Calculated properties

| compound | symmetry | system | theory | computed energy gap [eV] | lab value |
|---|---|---|---|---|---|
| cubic CaSnO₃ | - | pressure: 4 GPa | PBE0 | 4.14 | CaSnO3 (perovskite, Pnma) at ambient pressure: optical gap = 4.44 eV |
| NbWS₂Se₂ | P-6m2, #187 | under biaxial strain of +3% in the (0001) plane, other dimensions fixed | GFN1-xTB (tight binding) | 0.00 | - |